Calculated properties

Task: estimate the r2SCAN+rVV10 result for a P6₃/mmc V₂GaC (0001)/P6₃/mmc magnesium (101̄0) junction.
Answer: interface separation energy 2.55 J/m², closest atomic contact across the interface 2.63 angstrom and Φ(V₂GaC) − Φ(Mg) 1.14 eV

Q: What does r2SCAN+rVV10 give for an Im3̄m sodium (110)/Pnma Pt₃Ge₂ (100) junction?
A: The interface separation energy is 1.90 J/m², the closest atomic contact across the interface is 2.86 angstrom and the Φ(Na) − Φ(Pt₃Ge₂) is -2.07 eV.

Q: What does r2SCAN+rVV10 give for a P4₂/mnm magnesium hydride (110)/P2₁ ditellurium pentoxide (001) junction?
A: The interface separation energy is 0.794 J/m², the closest atomic contact across the interface is 1.94 angstrom and the interface dipole barrier is -0.287 eV.

Task: estimate the r2SCAN+rVV10 result for Im-3m Li(100) on P42/n Nb3Si(100).
Answer: interface separation energy 1.99 J/m², closest atomic contact across the interface 2.43 angstrom and Φ(Li) − Φ(Nb₃Si) -0.568 eV

Q: What does r2SCAN+rVV10 give for a Fd3̄m HfW₂ (111)/P6₃/mmc rhenium (0001) junction?
A: The interface separation energy is 5.98 J/m², the closest atomic contact across the interface is 2.58 angstrom and the Φ(HfW₂) − Φ(Re) is -0.132 eV.

Q: What does r2SCAN+rVV10 give for a Fm3̄m aluminum (110)/Fm3̄m magnesium germanide (111) junction?
A: The closest atomic contact across the interface is 2.71 angstrom and the interface dipole barrier is 1.22 eV.

Q: What does r2SCAN+rVV10 with HSE06 band edges give for the Ama2 Sr₂GeSe₄ (010)/Pca2₁ zirconia (110) interface?
A: The valence band discontinuity ΔE_v (positive if higher in Sr₂GeSe₄) is 2.11 eV and the conduction band discontinuity ΔE_c (positive if higher in Sr₂GeSe₄) is -0.755 eV.

Task: estimate the r²SCAN result for ErSb on BeTe(001).
Answer: interfacial energy per unit area (γ_int) 0.256 J/m²

Task: estimate the r2SCAN+rVV10 result for an Immm Na₂PtO₂ (001)/F4̄3m cadmium telluride (110) junction.
Answer: interface separation energy 0.552 J/m², closest atomic contact across the interface 2.31 angstrom and interface dipole barrier -2.06 eV

Q: What does r2SCAN+rVV10 give for Fm-3m Pt(111) on R-3c AlF3(0001) (remark: this method failed a lab check: work of separation)?
A: The interface separation energy is 0.470 J/m².

Q: What does r2SCAN+rVV10 with HSE06 band edges give for the F4̄3m aluminum antimonide (110)/R3̄m copper indium oxide (011̄2) interface?
A: The valence band discontinuity ΔE_v (positive if higher in AlSb) is 1.42 eV and the conduction band discontinuity ΔE_c (positive if higher in AlSb) is 1.29 eV.

Q: What does HSE06 with r2SCAN's spin-orbit shift give for ZrSSe on WSTe (remark: unreliable, as it has next to no gap)?
A: The computed bandgap of WSTe is 1.65 eV and the computed bandgap of ZrSSe is 1.38 eV.